First-principles data

Crystal	Space group	System	Functional	Calculated VBM–CBM gap [eV]
SiSb4Te7	#164	-1.2% biaxial strain in the (0001) plane	LDA	0.24